DFT results

PBEsol run on D019 YMg3 (space group P63/mmc) finished: density of states within about 0.2 eV of the Fermi level = 0.850 states/eV per atom, shear modulus (Hill average) = 21.17 GPa, Young's modulus (Hill average) = 54.48 GPa, elastic constant C11 = 71.59 GPa, elastic constant C12 = 36.02 GPa, elastic constant C13 = 19.37 GPa
HSE06 run on Mg₃Y₂Sc (space group #123) finished: calculated band gap = 0.00 eV
optB88-vdW run on hafnium disilicide (HfSi₂) (space group #180) finished: formation energy = -0.38 eV/atom
N12 run on Nb₈Ni₃Ru (space group #12), biaxial ε_∥ = -1%, (001) plane finished: density of states within about 0.4 eV of the Fermi level = 1.002 states/eV per atom, energy relative to the unstrained cell = 3.308 meV/atom, mean in-plane stress, positive in tension = -2.494 GPa
OFR2 run on CrB-type zirconium monosilicide, biaxial ε_∥ = +1%, (010) plane (remark: doubtful) finished: mean Fermi velocity = 4.453 10⁵ m/s
LDA run on VGa (space group #63), biaxial ε_∥ = -0.75%, (001) plane finished: volume = 13.3 Å³/atom
PBEsol run on LiBeP (space group #129), ε_[001] = +1.5%, uniaxial finished: electron effective mass = 0.32 m_e
HSE06+D3 run on IBr₃ (space group #2), at 2 GPa finished: calculated smallest direct gap = 1.955 eV